We ran HSE06 on an O vacancy near the interface of amorphous HfO2 on amorphous InGaZn4O7 (1.8 Å into the amorphous InGaZn4O7 from interface 1, at a site bonded to 1 Ga + 1 In + 2 Zn) (remark: one site in one model) and found that its spin-only total magnetic moment of the supercell, charge state 0 is 0.00 μB and its shortest Zn–Zn internuclear distance across the vacancy with defect charge q = 0 is 2.97 Å.
We ran r2SCAN on r2SCAN+rVV10 geometries on an N atom (in H3N2; bonded to H and N, and to 2 Mo of the surface) of the adsorbed product of the step N2H4 → NHNH2* + H* (N2H4 dissociates at a bond to H) on bare Mo(110) slab (surface coverage 0.89 nm⁻²) (remark: the product may have lower forms) and found that its ground-state Bader charge of N is -0.92 e, its final-state Bader charge of N, including the core-hole charge is -0.93 e and its ΔN_Bader of the adsorbate (core-hole state minus ground state, overestimates charge transfer) is 0.58.
When gaseous Ni(O)H (name: hydridooxonickel) is calculated with binary-encounter-Bethe (BEB) theory on Hartree-Fock orbitals with an ωB97M-V threshold (remark: not checked against measurements; Hartree-Fock's electronic state may differ from DFT's; a ground state's spin is unsure), the electron-impact ionization rate constant (Maxwellian EEDF, T_e = 2 eV) is 7.4e-17 m³/s, the electron-impact ionization rate constant (Maxwellian EEDF, T_e = 3 eV) is 7e-16 m³/s, the electron-impact ionization rate constant (Maxwellian EEDF, T_e = 5 eV) is 5.1e-15 m³/s and the electron-impact ionization rate constant (Maxwellian EEDF, T_e = 10 eV) is 2.8e-14 m³/s.
We ran r2SCAN+rVV10 on the ligand transfer F* + SOCl2 → Cl* + SOFCl, which hands Cl to a top Zn atom (originally bonded to 4 F and 1 O) on F-terminated wurtzite ZnO(10-10) with 11.9 F/nm² (in-plane supercell area: 1.34 nm2) (remark: the product has a lower form; the surface is metastable, as it has a lower form) and found that its zero-point vibrational energy correction to the overall reaction energy, separated reactants to separated products is 0.03 eV.
We ran CCSD(T)//ωB97X-D3(BJ) on gaseous ZnMeEt (name: ethyl(methyl)zinc) and found that its vertical ionization potential is 9.04 eV.
We ran HSE06 on r2SCAN geometries on an O atom (bonded to 2 In and 1 Ga; 2.87 Å from the defect) at an O vacancy holding one H (charge -1; as H on metal; the missing O was bonded to 1 In and 2 Ga; nearest metals Ga at 1.5 Å, Zn at 1.6 Å, Zn at 2.3 Å, Ga at 2.5 Å and Ga at 3.0 Å) in a-InGaZnO4 (remark: such values missed their lab check; a learned potential made the glass; metals trap two of the electrons, and in HSE06 such forms are almost never as stable as charge +1) and found that its ¹⁷O quadrupole coupling constant (C_Q) is 5.84 MHz.
We ran ωB97M-V/SMD//B3LYP-D4 on HF2⁻-mediated Si–N bond scission in the SiCN model cluster Si(NH2)3-NHSi(CH3)3 in water (associative pathway, 3 additional explicit waters, etchant concentration 1 mol/L) (remark: this method missed its lab check) and found that its third-intermediate (adduct) electronic energy relative to the reactants at infinite separation is -82.6 kJ mol⁻¹, its electronic energy of TS4 (Si–N bond cleavage) relative to the separated reactants is -63.7 kJ mol⁻¹ and its ΔE_el(separated reactants → product complex) is -88.9 kJ mol⁻¹.
We ran LAK on r2SCAN geometries on an O atom (bonded to 2 In and 2 Zn; 2.94 Å from the defect) at an O vacancy (charge 0; the missing O was bonded to 2 Ga and 1 Zn; nearest metals Ga at 1.5 Å, Ga at 1.6 Å, Zn at 2.1 Å, Zn at 3.4 Å and Ga at 3.5 Å) in amorphous phase of In-Ga-Zn-O with 1:2:1 cation stoichiometry (remark: such values missed their lab check; a learned potential made the glass) and found that its ¹⁷O quadrupole coupling constant (C_Q) is 2.04 MHz.
When acetylacetone (enol) adsorbed on Si(100)-(2×1), with one H on each dimer atom (not dissociated, surface concentration 0.85E14 cm-2) is calculated with rev-vdW-DF2//r2SCAN+rVV10 (remark: not checked against measurements; at best metastable, as a reacted form is lower in r2SCAN+rVV10), the E_ad (negative values indicate attraction to the surface) is -0.35 eV.
When N_O+F near the a-SiO2/a-InGaZnO4 interface (model 2) (z = 3.5 Å into amorphous InGaZnO4, with z = 0 at interface 1) is calculated with r2SCAN (remark: one site in one model; includes a wider rearrangement of the stack; not checked against measurements), the binding energy with respect to atomic F (positive = exothermic binding), q = +1 → +1 is 5.05 eV, the binding energy with respect to atomic F (positive = exothermic binding), q = 0 → 0 is 3.75 eV, the binding energy with respect to atomic F (positive = exothermic binding), q = -1 → -1 is 2.40 eV and the binding energy with respect to atomic F (positive = exothermic binding) at E_F = E_C of amorphous InGaZnO4 is 3.29 eV.
When the reaction OH* + HexSH → C6H13S* + H2O (HexSH = hexanethiol) on amorphous HfO2 with 6.7×10¹⁴ OH/cm² (1.19 nm² periodic slab model) is calculated with r2SCAN+rVV10 (remark: this method missed its lab check on barriers; a higher saddle may lie on the way; an approximate top, which may be no true saddle; one patch of a glass that a learned potential made), the activation barrier relative to the adsorbed state is 0.34 eV and the apparent activation energy relative to the separated reactants is -0.90 eV.
When the reaction of NH2OH, via its O atom, with the Ta2O5 cluster model TaO(OH)2-OTaO(OH)2 that breaks the Ta–O bond in aqueous solution (3 extra explicit H2O, [etchant] = 1 M, incoming ligand coordinates to the metal first) is calculated with PBE0-D3(BJ)/SMD//B3LYP-D4 (remark: this method missed its lab check; includes the metal's uptake of water; the metal may hold too few waters; forms with a further bridge, which can be much lower, were left out), the G(product complex) − G(separated reactants) at 25 °C is -24.3 kJ mol⁻¹.
We ran r2SCAN+rVV10 on SiH2I2 on a Ge(100)-(2×1) slab whose dimer atoms each carry one H (not dissociated, surface concentration 0.78E14 cm-2) (remark: not checked against measurements) and found that its E_ad (negative values indicate attraction to the surface) is -0.41 eV.
When gaseous SiCl3(OPh) (name: trichloro(phenoxy)silane) is calculated with ωB97M-V without VV10//ωB97X-D3(BJ) (remark: not checked against measurements), the mean electronic polarisability at zero frequency is 19.9 Å³.
We ran B2GP-PLYP-D3(BJ)//ωB97X-D3(BJ) on the gas-phase dissociation Se(NEtMe)(OH) → Se(OH) + NEtMe (remark: not checked against measurements) and found that its bond strength (BDE, 0 K) is 2.23 eV.
We ran r2SCAN+rVV10 on a C atom (bonded to 3 H and C; C-C 1.52 Å; one of 3 alike) of gaseous (tert-butylimido)tris(ethylmethylamido)tantalum (Ta(NtBu)(NEtMe)3) (one molecule in free space) and found that its interatomic distance between bonded C and H atoms is 1.09 Å.